Calculated properties

formula & system & method & remark & result \\
\hline
subsurface H migration toward the (0001) surface of Ru & 1.7 H atoms/nm², from the lowest-energy site at a depth of 2.15–4.3 Å to the lowest-energy site within 2.15 Å below the surface & RPBE on rescaled rev-vdW-DF2 geometries & - & overall classical barrier height (ZPE excluded) 0.64 eV \\
outward migration of oxygen at the Al/Co-terminated (110) surface of CoAl & 1.5 O atoms/nm², from the lowest-energy site at a depth of 2.15–4.3 Å to the lowest-energy site within 2.15 Å below the surface & RPBE on rescaled rev-vdW-DF2 geometries & not checked against measurements & overall classical barrier height (ZPE excluded) 0.02 eV \\
4H-SiC(000$\bar{1}$) with single-bilayer steps and hydrogen passivation everywhere but the reaction site & reaction Br* + H* → HBr(g) (recombinative desorption) at two neighbouring atoms of a step's edge (Si-Br and Si-H), 2.62 nm² slab cell & ωB97M-V//r²SCAN+rVV10 & r2SCAN+rVV10 missed its lab check on barriers; a spin crossing wasn't calculated; a structure isn't fully relaxed; its electronic state is in doubt; the saddle may be that of another motion & overall activation energy, largest rise from any state to a later one, with desorption included 4.60 eV \\
diffusion of F toward the bulk at the stepped Mo(321) surface & 1.8 F atoms/nm², from the lowest-energy site within 2.15 Å below the surface to the lowest-energy site at a depth of 2.15–4.3 Å & BEEF-vdW on rescaled rev-vdW-DF2 geometries & not checked against measurements; a host atom moved far off its site & overall classical barrier height (ZPE excluded) 0.75 eV \\
inward diffusion of N at the Rh(100) surface & 1.7 N atoms/nm², from its most stable site up to 2.15 Å deep to that 2.15 to 4.3 Å deep & BEEF-vdW on rescaled rev-vdW-DF2 geometries & - & overall classical barrier height (ZPE excluded) 1.83 eV \\
outward migration of oxygen at the Co/Si-terminated (100) surface of CoSi & areal density 1.3 O atoms/nm², from the strongest binding site no more than 2.15 Å below the surface to the strongest one on it & BEEF-vdW on rescaled rev-vdW-DF2 geometries & not checked against measurements & overall classical barrier height (ZPE excluded) 0.31 eV \\
SiO$_{2}$(101) surface in the α-cristobalite phase with a silanol number of 4.9 OH/nm² (single silanols) & etch step (*O)2Si(OH)2 + H2O(g) + NH3(g) → (*O)Si(OH)3 + *OH + NH3(g) (H2O breaking the Si-O back bond, with NH3 as the proton's relay; once the site has reacted with 1 H2O), periodic slab with a lateral area of 1.63 nm² & r²SCAN+rVV10 & this method missed its lab check on barriers; a better way to the gas may need less; a higher saddle may lie on the way; the saddle covers only a later part of the step & overall activation energy (maximum energy rise from any state to any later state, desorption included) 1.24 eV \\
inward diffusion of C at the Al-terminated θ-CuAl2(001) surface & 1.4 C atoms/nm², from its most stable site on the surface to that up to 2.15 Å deep & BEEF-vdW on rescaled rev-vdW-DF2 geometries & not checked against measurements & overall classical barrier height (ZPE excluded) 1.26 eV \\